DFT results

cesium cadmium titanium selenide (Cs2CdTiSe4) (No. 70)
functional: r²SCAN with independent particles and HSE06's gap, where absorption reaches 1 per μm
photon energy at which absorption reaches 1 per μm: 3.31 eV